DFT results

NH4SnSO4F (space group P2_1/c, monoclinic), (100) surface plane, outermost layer F (out of HSF), subsurface Sn, H, O, NHO2, HS (out of HSF) and H by r2SCAN+rVV10 => outer atoms move out from slab middle (F) -0.19 Å
half-Heusler BiAuCa, (100) surface plane, outermost layer half a layer of Au, subsurface CaBi by r2SCAN+rVV10 => outer atoms move out from slab middle (Au) -0.74 Å
trirutile-type nickel(II) antimonate, (100) surface plane, outermost layer 3 O, subsurface NiSb2 by r2SCAN+U => outer atoms move out from slab middle (O) 0.13 Å
H6O2ZrF6 (space group C2/c, monoclinic), (11-2) surface plane, outermost layer F, subsurface F, H and F by r2SCAN+rVV10 => outer atoms move out from slab middle (F) -0.76 Å